a 5-atom In nanocluster on a single-layer 1T-HfS$_2$ nanosheet (lowest-energy structure found, unreacted with the surface) was studied in r²SCAN+rVV10 (remark: this method missed its lab check; a larger cell may hold a lower, longer shape), where its E$_b$ = [n E$_{adatom}$/slab − E$_{cluster}$/slab − (n − 1) E$_{slab}$]/n equals -0.20 eV, its detachment energy of one atom to an isolated adatom equals -0.35 eV, its mean adsorption energy per atom relative to free atoms (positive = exothermic) equals 2.06 eV and its reaction energy for dissociation into adsorbed fragments of 3 and 2 atoms equals -0.44 eV.